Calculated properties

fluorinated monoclinic ZrO2(-111), with 18.0 F per nm², surface Zr atom (bonded to 3 F and 4 O; 2.7 Å below the surface's top heavy atom; one of 3 alike); PBEsol ΔSCF on r2SCAN+rVV10 geometries (remark: its lab check passed, but had no case like this; the surface is metastable, as it has a lower form; its calibration, in a metal, may not carry over; less sure for a transition metal in a compound); Zr 3d5/2 ionization potential (IP, relative to vacuum, aligned to one experimental line) 189.21 eV